DFT results

Zr6Cu3P8 (space group No. 6), He interstitial | r2SCAN meta-GGA | binding energy of a single interstitial He atom: -1.29 eV | effective volume of one added helium atom: 5.0 Å³ | He-induced change in net cell magnetic moment (one atom added): 0.00 Bohr magnetons
YCo2Si3 (space group No. 164) | r2SCAN meta-GGA | mean atomic volume: 14.4 Å3/atom
Be12GeSi8B3C9N3 (space group P63cm) | HSE06 hybrid DFT | theoretical minimum direct band gap: 2.59 eV
Ac2CuGa3 (space group P6/mmm), (20-21) surface | r2SCAN meta-GGA | workfunction: 3.30 eV
Ca3IrIn5 (space group No. 189) | r2SCAN meta-GGA | enthalpy of formation: -0.54 eV atom⁻¹
Mo16Co16Ga15 (space group No. 217) | r2SCAN meta-GGA | mean atomic volume: 14.7 Å3/atom
Ga3CrO6 (space group No. 11) | r²SCAN+U | weighted surface energy γ̄ (Wulff shape): 0.96 J/m2 | percentage of total facet area from the dominant form in the equilibrium morphology: 45 % | flatness of the equilibrium crystal habit: 1.68 | elongation of the Wulff shape: 1.21 | degree of sphericity of the equilibrium crystal habit: 0.79 | formation energy ΔEf for a 5 nm crystallite: -2.130 eV atom⁻¹
Li3Al3SbAsTe2Br2 (space group No. 25) | HSE06 hybrid DFT | theoretical bandgap: 1.91 eV
Ni9Co2O12 (space group No. 12) | r²SCAN+U | mean atomic volume: 9.2 Å3/atom
Ag3CrGe12Te16 (space group No. 160) | r2SCAN meta-GGA (remark: the magnetic order is undecided) | net magnetization: 0.00 μB per atom
Fe4Ni5Al10 (space group No. 83), neutral Fe vacancy, iron chemical potential at its upper limit | r2SCAN meta-GGA | defect formation energy: 0.69 eV
Si35C37 (space group No. 6) | HSE06 hybrid DFT | net magnetization: 0.00 μB per atom
Ca4CdO5 (space group No. 166) | r²SCAN+rVV10 | density ρ: 4.35 g/cm3 | energy relative to the most stable decomposition products: 4 meV/atom | E_coh per atom: 5.34 eV atom⁻¹
HfTaN3 (space group R3c) | HSE06 with spin-orbit coupling | theoretical bandgap: 2.74 eV
Li6MgTe4 (space group No. 137) | r²SCAN+rVV10 | density ρ: 3.47 g/cm3 | energy relative to the most stable decomposition products: 17 meV/atom | E_coh per atom: 3.09 eV atom⁻¹
KRu2P2 (space group No. 139) | r2SCAN meta-GGA | net magnetization: 0.00 μB per atom
Ga2BAs3 (space group No. 36) | r2SCAN meta-GGA | rigidity modulus: 65 GPa | Young's modulus of elasticity: 157 GPa
CeCuSb (space group No. 194) | r2SCAN meta-GGA | net magnetization: 0.34 μB per atom
CaScS2 (space group No. 166), compare: mixture | RPBE | GGA-RPBE atomic volume: 20.78 Å3/atom | ΔEf (RPBE): -1.874 eV atom⁻¹
KTl3Zn2B4O10 (space group No. 1) | r2SCAN meta-GGA | percentage of total facet area from the dominant form in the equilibrium morphology: 56 %
LiMg14InSeS15 (space group No. 10) | HSE06 hybrid DFT | theoretical energy gap including spin-orbit interaction: 2.75 eV | energy relative to the most stable decomposition products: 27 meV/atom
RbHfAsS (space group No. 11) | r2SCAN meta-GGA | K0: 51 GPa
MnCoP (space group Pnma), (210) surface | r2SCAN meta-GGA | workfunction: 4.52 eV
In4Ga3O9(AsO4) (space group R-3) | r2SCAN meta-GGA | enthalpy of formation: -1.76 eV atom⁻¹